Within SevenNet-0 (machine-learned potential), TiNbC (#8) (remark: doubtful: the cell and its end members may not have kept one structure) is found to have an energy of mixing from Nb2C and Ti2C in the P-3m1 structure of -18.98 meV/atom.